We ran r²SCAN on Sc2Rh4GaSn (R-3m) and found that its electrons per atom (filled shells, Ga 4p) is 2.3, its band centre from the Fermi level (filled shells, Ga 4p) is -3.78 eV, its electrons per atom (filled shells, Sn 5s) is 1.3, its band centre from the Fermi level (filled shells, Sn 5s) is -8.97 eV, its electrons per atom (filled shells, Sn 5p) is 2.8 and its band centre from the Fermi level (filled shells, Sn 5p) is -4.31 eV. We ran r2SCAN+U on NiPdAu2O4 (C2/m) and found that its elastic constant (C11) is 414 GPa, its elastic constant (C12) is 137 GPa, its elastic constant (C13) is 141 GPa, its elastic constant (C22) is 217 GPa, its elastic constant (C23) is 100 GPa and its elastic constant (C33) is 201 GPa. We ran r²SCAN on Na9GdSi4S12 (C2) and found that its electron density of states mass is 25 m_e, its effective density of conduction states at 300 K is 3.1e+21 per cm³, its distance to the next conduction band of its spin is 0.01 eV, its distance to the conduction bottom of the other spin is 0.47 eV, its hole mass is 4.2 m_e and its hole density of states mass is 5.2 m_e. When NaC₂O₂ (P2₁/c) is calculated with r²SCAN, the hole mass (at 9° from the normal to the ab plane) is 1.8 m_e, the hole mass (along b) is 2.3 m_e and the hole mass (at 9° from a) is 24 m_e.